DFT results

- Al1 As5 B1 Ga3 [No. 44]: PBEsol+D3(BJ) (remark: doubtful: it includes the strain energy of another functional's geometry) formation energy per atom -0.1 eV/atom
- ordered ZrPdAgIn0.5Al0.5 [No. 115], neutral aluminum-on-indium antisite defect (AlIn), supercell of 32 atoms: r2SCAN average outward breathing displacement of the defect's nearest neighbours -0.051 Å, largest displacement magnitude among host-lattice atoms 0.112 Å